Computed values

[r²SCAN+rVV10] AgMg2InSe4 in I-42m, In and Mg on each other's sites, charge: 0: energy to exchange two nearby atoms = 0.30 eV